DFT results

With DFT-r2SCAN, we obtain for hexagonal TaGe2 in P6222 (under 10 GPa pressure) a relative volume change of -5.318 %.